NaBrCl4 [I4/mcm] by DFT (r2SCAN) → cell volume per atom 25.8 Å³ per atom
Ra2PtGa [R3m, no. 160] by DFT (r2SCAN) → cell volume per atom 40.8 Å³ per atom